compound & symmetry & case & theory & remark & result \\
\hline
ordered Ta0.5Nb0.5Bi & Pmm2, orthorhombic & +2% biaxial strain in the (010) plane, other dimensions held & rev-vdW-DF2 & - & strain-induced change in total energy 12.35 meV per atom; mean in-plane stress (negative in compression) 3.953 GPa \\
Al1 Ga2 In1 P4 & I-42m, tetragonal & - & r²SCAN & - & ΔE_f -0.53 eV per atom \\
Cl1 Cs2 K1 O1 & P4/mmm, tetragonal & - & HSE & - & calculated energy band gap 1.63 eV \\
Bi1 F4 Fr2 H2 Rb1 & I4/mmm, tetragonal & - & r²SCAN & - & calculated energy band gap 2.57 eV \\
Cu1 Sn4 & Ccce, orthorhombic & - & N12 & - & electronic density of states near the Fermi level (within about 0.4 eV) 0.439 states/eV per atom \\
Ag8 Cu1 & I4/mmm, tetragonal & - & r²SCAN & - & ΔE_f 0.04 eV per atom \\
rock-salt SrO & Fm-3m & -1.6% biaxial strain in the (001) plane & r²SCAN & - & strain-induced change in total energy 6.041 meV per atom; mean in-plane stress (negative in compression) -3.673 GPa \\
Hf1 S6 Ti1 Zr1 & P3m1, trigonal & - & HSE06+D3(BJ) & - & ΔE_f -1.75 eV per atom \\
Co3 Cu2 Ni1 Pt6 & C2/m, monoclinic & - & EAM (force field) & - & bulk modulus 214 GPa \\
N1 V3 & P6322, hexagonal & - & PBEsol+DMFT & - & maximum PM-phase persistent d-shell moment 0.247 μB; largest instantaneous d-shell moment m_inst 1.866 μB; quasiparticle mass enhancement factor m*/m_b 1.349 \\
BaGaSb & P3m1 & - & r²SCAN & - & unit cell dimension a 4.583 Å; unit-cell edge length c 5.347 Å; crystallographic density D_x 5.615 g/cm3; mean nearest-neighbour distance 2.991 Å \\
Cr1 F5 Li2 O1 & Cm, monoclinic & on the lattice of Li2MoOF5 & PET-OMat-S (machine-learned potential) & without LO-TO splitting & top zone-centre optical mode 899 cm-1 \\
Cs1 F6 K1 Zr1 & P312, trigonal & -3% biaxial strain in the (10-10) plane & GGA-PBEsol & - & calculated minimum vertical band gap 6.995 eV \\
Al1 C2 Ti5 & P-6m2, hexagonal & - & PET-OMAD-S (machine-learned potential) & - & lowest zone-centre optic mode frequency (negative when imaginary) 75.23 cm-1 \\
Cd2AlAsN4 & Pmn21 & - & r²SCAN & doubtful & average ε_∞ 5.813; orientationally averaged refractive index in the long-wavelength limit 2.411 \\
Br1 Cs1 H1 Rb1 & R3m, rhombohedral & - & HSE & - & calculated energy band gap 4.08 eV \\